Calculated properties

Task: estimate the HSE result for Cl_i near the SiO2/Si3N4 interface (within amorphous SiO2, 2.5 Å off interface 2, attached to 1 N in charge state q = +1, to 1 Si in charge state q = -1) (remark: one site in one model).
Answer: total spin moment in charge state 0 1 μ_B, intrinsic atomic orbital charge, Cl atom, q = 0 -0.05 e and largest Hirshfeld atomic magnetic moment, on Cl, in charge state 0 0.78 μ_B

Q: What does rev-vdW-DF2 give for interstitial fluorine in the subsurface region of stepped Rh(211) (weakest-bound F at 5.6 atoms/nm² (4/cell), most stable subsurface site at depth ≤ 2.15 Å, others still adsorbed) (remark: metastable, as a structure with a displaced host atom lies lower)?
A: The maximum displacement d_max of any host atom in response to all F in the supercell is 0.59 Å and the substrate deformation energy per supercell caused by all its F atoms is 2.53 eV.

Task: estimate the rev-vdW-DF2 result for the band of the antisymmetric N-C stretch of CH3 bonded to N (mixed with the rock of CH3 bonded to N; the lower in wavenumber of 2 such; one mode per cell) at the reacting site after the step N-H* + Hf(NMe2)4 → N-Hf(NMe2)3* + HNMe2 on AlN(10-10) passivated with one NH2 group on every outermost Al and one H atom on every outermost N (lateral cell size 0.9 nm²) (remark: not checked against measurements; the product may have lower forms).
Answer: out-of-plane IR intensity per cell 0.8 km/mol

Task: estimate the r2SCAN+rVV10 result for one H2O molecule in glassy Y2Si2O7 (remark: not checked against measurements; a learned potential made the glass; for the intact gas, which may also react with the glass).
Answer: E_sol (most stable site, vs. free gas, < 0 if bound, median of 5 cells) -1.24 eV and median solution energy over 5 cells with zero-point correction (most favourable site in each, relative to the free gas, negative if bound) -1.11 eV

Task: estimate the ωB97M-V//ωB97X-D3(BJ) result for the gas-phase dissociation AsMe2(NHtBu) → AsMe2 + NHtBu (remark: not checked against measurements).
Answer: bond strength (BDE, 0 K) 2.71 eV

Q: What does r²SCAN give for Si_Ta at the (10-12) twin boundary of WC-type TaN (areal solute density 1/0.69 nm⁻²) (remark: not checked against measurements)?
A: The lowest segregation energy, referenced to a substitutional site in bulk TaN (negative values favour segregation) is -1.99 eV.

Q: What does ωB97M-V/SMD//B3LYP-D4 give for the aqueous cleavage of the Si-O bond of Si(OSiH3)2(O⁻)-OSiH3 (a cluster model of SiO2 in an alkali) by OH⁻ (3 added explicit waters, c(etchant) = 1 mol/L, along the associative path) (remark: this method missed its lab check; continuum solvation is poor at so high a charge)?
A: The free energy of activation ΔG_act (25 °C, max. rise from reactants or any prior minimum) is 77.3 kJ mol⁻¹, the decadic logarithm of the Eyring–Polanyi rate per bond in s⁻¹ at 25 °C with etchant at 1 mol dm⁻³ is -0.7 and the base-10 logarithm of the second-order rate constant per bond in L/(mol·s) from the Eyring equation at 25 °C and infinite dilution is -0.7.

Q: What does PBEsol on HSE06 geometries give for As on Ga's site next to Ga on As's site in zinc-blende GaAs (F-43m) (charge +1, spin 1/2, about Cs symmetry, nucleus: As with 4 Ga at 2.45 to 2.46 Å, 8.0 Å from the atom with the most spin, mean of 2 alike) (remark: probably depends on the cell's size; sensitive to the k-mesh; the isotropic part lacks core polarization; in a test radical the isotropic part was over 25% off the all-electron value)?
A: The ⁷⁵As isotropic hyperfine coupling constant a_iso is 6.67 MHz and the ⁷⁵As dipolar hyperfine coupling A_dip (A∥ = A_iso + 2A_dip) is 9.75 MHz.

Q: What does r2SCAN+rVV10//rev-vdW-DF2 give for the reaction Cu(C2H5)* → Cu(C2H4)* + H* on Al/Cu-terminated θ-CuAl2(101) (remark: this method puts whole depositions too far uphill)?
A: The reaction energy at infinite separation of the adsorbed species is 0.31 eV.

Task: estimate the RPBE on rescaled r2SCAN geometries result for the Ru-F complex (substitutional Ru and off-center substitutional F on two Mo sites) in Mo (molybdenum) (Im-3m) (108-atom host supercell) (remark: the same calculation in r2SCAN missed its lab check on indium's pairs in Cu and Ag; may include binding to the vacancy beside F).
Answer: binding energy of the lowest-energy configuration found (positive = attractive) 0.372 eV

Task: estimate the rev-vdW-DF2//r2SCAN+rVV10 result for the removal of one surface atom as Zr(g) on initially bare ZrN(100), after adsorbing 7.2 H per nm² (0.84 nm² cell) (remark: not checked against measurements; a rebuilt layer, which a real surface needn't reach; an upper bound).
Answer: energy cost of removal at the easiest site found, with any ligands abstracted from the surface 9.38 eV

Q: What does CCSD(T) with measured sublimation enthalpies give for the reaction Ni(CH2CHCH2)Cp(g) + 8 H2O2(g) → Ni(s) + 8 CO2(g) + 13 H2(g)?
A: The heat of reaction at 298 K (ΔH) is -23.23 eV.